Computed values

Task: estimate the r2SCAN+rVV10 result for a free-standing (111) slab of nonpolar orthorhombic (Pbcn) ZrO2 with 3 cation layers (orientation given in the axes of a 5.0 × 5.6 × 5.2 Å cell, both faces clean) (remark: not checked against measurements; the Pbcn crystal isn't quite a minimum; it may have no barrier to the lower form; only metastable).
Answer: surface stress along the cell's 7.22 Å edge (positive if tensile) 4.09 N/m, surface stress perpendicular to the cell's 7.22 Å edge (positive if tensile) 2.98 N/m and magnitude of the shear surface stress along the cell's 7.22 Å edge 1.19 N/m